compound & symmetry & case & functional & result \\
\hline
orthorhombic molybdenum diphosphide & Cmc21 & Li at the Mo position (Li_{Mo}), substituted fraction x = 1/12 & HSE06 hybrid DFT & substitutional energy 2.63 eV \\
tetragonal TiTaSn4 & I4/mcm & vanadium at the Ta position, substituted fraction x = 1/4 & rev-vdW-DF2 & DOS within ~0.4 eV of E_F 0.710 states/eV per atom \\